Calculated properties

| Crystal | Space group | System | Theory | Remark | Result |
|---|---|---|---|---|---|
| (CH3)3CN adlayer/β-Mo2N(001) (Mo/N-terminated) | - | surface cell area 1.62 nm² | rev-vdW-DF2 | a forced packing, past saturation | eΦ at an adsorbate coverage of 4.3 per nm² 2.96 eV; Δq_Bader per adsorbate (mean, negative for electron gain) at 4.3 nm⁻² -0.73 e |
| fcc Al(111) / L12 Al3Sc(111) junction | - | from bottom to top, 4:1 cell coincidence, strain no more than 1.2%, close-packed rows aligned | r2SCAN + Landauer transport | this method missed its lab check on sharp joins of pure metals; an idealized interface | area-specific resistance 0.854 fΩ m²; electron reflection coefficient R (mean), bottom Al side incidence 65.6 %; average reflection probability of electrons arriving from the overlying Al3Sc 14.5 %; Landauer conductance per unit area 0.4687 ×10¹⁵ S/m² |
| hydrogen interstitial (H_i) in a-In-Ga-Zn-O with In:Ga:Zn = 1:4:1 | - | averaged over samples, EF at the CBM, relative to ½H2 | r2SCAN | a learned potential made the glass; the activation energy is too high, to judge by measurements | E_f + Em (lowest formation energy, long-range migration barrier), q = +1 0.55 eV |
| monoclinic HfO2 | P21/c | Mg on Hf's site next to N on O's site, in its lowest form at each charge | HSE06 | not checked against measurements | P_min (q = +1, EF at VBM), lowest principal value of the elastic dipole tensor Pij (P > 0 for expansion) -3.0 eV; elastic dipole tensor, middle principal component, q = +1, EF at VBM, positive if the defect expands the lattice 5.2 eV; largest elastic dipole eigenvalue at charge +1, Fermi energy at the valence-band maximum (positive if the lattice expands) 9.8 eV |
| OH/H-terminated Ge(100)-(2×1) (one of each per dimer, all OH on the same side of the dimer row) | - | band of the Ge-H stretch of GeH bonded to three Ge (one mode per cell) at the reacting site before the step O-H* + Hf(NMe2)4 → O-Hf(NMe2)3* + HNMe2, cell area 1.3 nm² | PBEsol | - | average interatomic distance in the bonds that stretch 1.548 Å |
| reaction Al(dmap)I2* → AlI2* + dmap* on Al/Ni-terminated NiAl(110) | - | dmap: 1-dimethylamino-2-propoxide | harmonic transition-state theory on RPBE//rev-vdW-DF2 | the barrier may be far too high, as the path may not begin at the reactant's lowest pose; DFT didn't follow the whole path | log₁₀(k_−1/s⁻¹), reverse step, per site with θ = 1 for each reacting adsorbate, T = 300 °C 8.9; base-10 logarithm of the reactive sticking coefficient at 300 °C -13.8 |
| two-atom system of uncharged Ti and I in free space | - | state: lowest found, energy reference: free atoms | scalar-relativistic CCSD(T) | not checked against measurements; less sure, as one determinant describes the pair poorly | interatomic potential energy U(r) at r = 1.8 Å 5.726 eV; interatomic potential energy U(r) at r = 2 Å 0.658 eV |
| c-Si | - | Cd interstitial, total magnetic moment 1 μB for q = +1 and 0 μB for q = 0, metastable configuration at q = 0 | r2SCAN | one charge is never the lowest (negative U); such values missed their lab check | spectral width of the emission at T = 0 K (e⁻ capture, initial q = +1) 0.03 eV; FWHM at 0 K of the luminescence from hole capture by a centre of charge 0 0.03 eV |
| C11b MoSi2(110) homojunction with an interfacial carbon coverage of 7.1 atoms/nm² | - | bottom-to-top order, close-packed directions parallel | r2SCAN | this method missed its lab check; an idealized interface; a lower structure may exist | work of separation along the weakest cleavage plane 3.10 J m-2 |
| amorphous HfO2 on amorphous InGaZnO4 | - | model's only O atom bonded to two Hf and two Zn in the amorphous HfO2 in a stack | PBEsol on HSE06 geometries | atoms' shifts narrowly missed their lab check; one small model of the interface; the band offset between the layers probably has the wrong sign | oxygen 1s core-level binding-energy shift (initial state) from the average over the amorphous InGaZnO4 interior -0.28 eV |
| amorphous Si3N4, surface groups: 4.3 NH2/nm² + 4.3 NH/nm² | - | reaction RuO4 → RuO4* (in which the surface's Si-N bond parts) at a full inhibitor layer of methanesulfonic acid (bound by MeSO3H + NH2* → CH3SO3* + NH3; 3.4 per nm²), 10 Pa gas pressure, 1.16 nm² cell | transition-state theory on r2SCAN+rVV10 | not checked against measurements; a structure isn't fully relaxed; from a constrained structure, not a true saddle; its edge-sharing tetrahedra may be unusually reactive; its electronic state is in doubt; one patch of a glass that a learned potential made; other bonds change too; the final products' energy is unknown; the slab has a lower form; with estimated vibrations | base-10 logarithm of the per-site net rate in s⁻¹ at 150 °C, assuming no competing reactions -59.0; base-10 logarithm of the per-site net rate in s⁻¹ at 250 °C, assuming no competing reactions -47.5; base-10 logarithm of the per-site net rate in s⁻¹ at 350 °C, assuming no competing reactions -39.7 |
| two-atom system of uncharged As and Br in free space | - | state: lowest found, energy reference: free atoms | scalar-relativistic MP2 | not checked against measurements | interatomic potential energy U(r) at r = 2 Å -1.723 eV; interatomic potential energy U(r) at r = 2.2 Å -2.526 eV |
| (55-1)/(117)[1-10] Σ3 asymmetric tilt GB in CsCl-structured RuAl | - | - | RPBE | not checked against measurements | grain boundary energy 1.273 J m-2 |
| zinc blende AlN co-doped with 25% Zn and 25% Hf on the cation sites | - | relaxed lattice parameters and positions (zero stress), one Al24Zn12Hf12N48 SQS, no configurational averaging | PBEsol | not checked against measurements | unit-cell dimension a 4.559 Å |
| AgAuCd2 | Fm-3m | DFT-r2SCAN optimised crystal structure | PBEsol + Boltzmann transport with a constant mean free path | the same calculation in r2SCAN missed its lab check; the lattice has imaginary phonons at 295 K in one or more functionals | weak-field ordinary Hall coefficient at 295 K 0.547 ×10⁻¹⁰ m³/C |
| layered hexagonal (held flat) AlN with Zn on 12.5% of the cation sites and Zr on 12.5% of the cation sites | - | stress-free, one quasi-random Al36Zn6Zr6N48 cell | r2SCAN+rVV10 | - | mean Al charge state from Bader partitioning, positive for electron loss 2.52 e; mean Zr charge state from Bader partitioning, positive for electron loss 2.31 e; mean Zn charge state from Bader partitioning, positive for electron loss 1.14 e; mean N charge state from Bader partitioning, positive for electron loss -2.32 e |
| amorphous In-Zn oxide (In:Zn = 5:1) | - | In atom (bonded to 5 O at 2.04 to 2.56 Å), defect-free, quenched sample 1 | r2SCAN | such values missed their lab check, which had only other elements; a learned potential made the glass | ¹¹⁵In quadrupolar coupling constant C_Q 342 MHz; asymmetry parameter η of the electric field gradient tensor 0.30 |
| PdIn | Pm-3m | - | LAK | not checked against measurements | SF, summed over both spins 33.5 Å⁻²; vF (Fermi-surface average) 12.2 ×10⁵ m/s; electronic density of states at the Fermi energy, N(EF) 0.295 states/(eV atom) |
| SiC (polytype 3C, space group F-43m, dopant P, C-site dopant occupancy 6.25%, concentration 3.0×10²¹ cm⁻³) | - | periodic dopants in the neutral charge state, lattice vectors of the r2SCAN-relaxed undoped host, spin-orbit effects omitted | LAK on r2SCAN geometries | the same calculation in HSE06 missed its lab check; the Fermi level is uncertain | EF − EV 2.672 eV |
| gas-phase reaction between MoO2I2 and NH3 yielding the addition product MoO(NH2)(OH)I2 | - | - | CCSD(T)//ωB97X-D3(BJ) | not checked against measurements | enthalpy of reaction at 298 K 30.9 kJ mol⁻¹ |
| a-SiO2 slab with 4.1 surface OH per nm² | - | reaction O-[C6H15Si]* + MoCl5 → O-MoCl4* + [C6H15Si]Cl at a full inhibitor layer of (tert-butyl)(dimethylamino)dimethylsilane (bound by SiMe2(tBu)(NMe2) + H* → SiC6H15* + C2H7N; 2.1 per nm²), less one molecule per cell,, 1.45 nm² supercell | HSE06-D3(BJ)//r2SCAN+rVV10 | not checked against measurements; one patch of a glass that a learned potential made; the slab has a lower form | TS energy relative to separated reactants 1.09 eV; activation barrier from the adsorbed state 1.96 eV; energy of the adsorbed products relative to the separated reactants -0.60 eV; reaction energy from the separated reactants to the separated products 0.13 eV |
| Cu2O(100) slab with 5.6 bridge-bonded OH per nm² (native Cu oxide model) | - | reaction MoOCl4 → MoOCl3* + Cl*, 10 Pa gas pressure, 1.43 nm² cell | transition-state theory on rev-vdW-DF2//r2SCAN+rVV10 | this method missed its lab check on sticking probabilities; a spin crossing wasn't calculated; an electron probably moves on adsorption | log10[k(250 °C)/s⁻¹] for the adsorbed precursor state reacting 7.3 |
| Zn at the Rh(111)/TiN(111) coincidence interface with Ti-terminated TiN | - | one solute atom per 1.00 nm², with TiN strained -0.4% and -0.4% to fit a 16:13 surface-cell match at 13.9° rotation | r2SCAN | this method missed its lab check; an idealized interface, with no sites tried inside the TiN; the conductor would break within itself first | Δ(2γ_int) per solute atom in the Rice-Wang model, solute on the TiN fracture surface (negative = embrittling) 0.54 eV; segregation-induced change in W_sep per unit area (solute staying on the TiN fracture surface) 0.09 J m-2 |
| gaseous WF4Cl2 | - | name: dichlorotetrafluorotungsten | ωB97M-V//ωB97X-D3(BJ) | - | W 5d weight in the excess-electron MO of the relaxed anion 63 %; Cl 3p weight in the excess-electron MO of the relaxed anion 18 %; F 2p weight in the excess-electron MO of the relaxed anion 14 %; weight of the relaxed anion's excess-electron orbital outside the span of the occupied free-atom shells 5 %; root-mean-square radius of the excess electron's orbital at the optimized anion geometry 1.6 Å |
| HfCp2Cl2 adsorbed on bare monoclinic WO3(001) | - | molecularly adsorbed at 0.92 per nm² | r2SCAN+rVV10 | at best metastable, as a reacted form is lower in r2SCAN+rVV10 | substrate deformation energy E_def,sub 0.17 eV; adsorbate strain energy (distortion/interaction analysis) 0.08 eV; interaction energy between the deformed adsorbate and the deformed surface -1.37 eV; nonlocal vdW term of the adsorption energy -0.60 eV |
| HCl adsorbate on the NiSi(111) slab with mixed Ni–Si termination and a pre-existing Cl adlayer of 6.9 atoms/nm² | - | surface cell area 1.16 nm² | optB88-vdW//rev-vdW-DF2 | the same calculation in rev-vdW-DF2 missed its lab check on clean surfaces | adsorption energy E_ads (negative = bound) -0.33 eV; E_ads − E_ads(clean surface), positive if weaker -0.03 eV |
| α-Al2O3 | R-3c | N interstitial, charge-state-specific ground-state geometry | HSE06 | not checked against measurements | P_min (q = -1, EF at VBM), lowest principal value of the elastic dipole tensor Pij (P > 0 for expansion) 7.9 eV; elastic dipole tensor, middle principal component, q = -1, EF at VBM, positive if the defect expands the lattice 15.4 eV; largest elastic dipole eigenvalue at charge -1, Fermi energy at the valence-band maximum (positive if the lattice expands) 24.1 eV |
| interstitial Na in amorphous W2N | - | geometry-optimized from the largest cavities, site average | PBEsol on r2SCAN geometries | the same calculation in r2SCAN missed its lab check; a learned potential made the glass; other atoms move most in some hops; single hops understate the barrier to diffusion | energy barrier of the most facile single hop 1.75 eV; E_sol(TS) of the lowest-barrier hop, ref. bulk Na 2.63 eV |
| decomposition CH3CHCH2* → CH3CHCH* + H* over MnP-structured RhSi (011), Si termination, axes b < a < c | - | - | harmonic transition-state theory on rev-vdW-DF2 | this method missed its lab check on barriers | lg(k_fwd/s⁻¹) at 200 °C 5.3; lg(k_fwd/s⁻¹) at 300 °C 6.6; lg(k_fwd/s⁻¹) at 400 °C 7.6; log₁₀(k_−1/s⁻¹), reverse step, per site with θ = 1 for each reacting adsorbate, T = 300 °C 6.4; base-10 logarithm of the reactive sticking coefficient at 300 °C -3.3 |
| two-atom system of uncharged Na and Rb in free space | - | lowest-energy spin-unrestricted solution found | scalar-relativistic r2SCAN | - | ⟨S^2⟩ at 0.2 Å separation 2.00; ⟨S^2⟩ at 0.25 Å separation 2.00; ⟨S^2⟩ at 0.3 Å separation 1.00; ⟨S^2⟩ at 0.35 Å separation 1.00; ⟨S^2⟩ at 0.4 Å separation 1.00; ⟨S^2⟩ at 0.45 Å separation 1.00 |
| monoclinic HfO2, space group P21/c, doped with aluminum (12.5% of cation sites) and containing 3.12% compensating oxygen vacancies | - | epitaxial constraint: polar phase (001), biaxial strain -2%, orientation of lowest energy for this phase, 1 SQS, Hf28Al4O62 | r2SCAN+rVV10 | - | average Born effective charge of Al 3.37 e; average Born effective charge of Hf 5.04 e; average Born effective charge of O -2.49 e |
| a (001) superlattice of anatase TiO2 and SiO2 | - | 2 and 2 cation planes in turn, stress-free, space group P21/m, the ideal anatase cell's axes a ≤ b | LDA | the same calculation in r2SCAN+rVV10 missed its lab check | soft TO mode frequency for E ∥ a 416 cm⁻¹; wavenumber of the soft transverse optical phonon polarised along b 431 cm⁻¹; polar soft-mode frequency ωSM along c 512 cm⁻¹; relative weight of the soft mode in the phonon part of the permittivity (E ∥ a) 0.21; b-axis soft-mode contribution normalized to the b-axis ionic dielectric constant 0.42; Δε_soft/ε_ion along c 0.76 |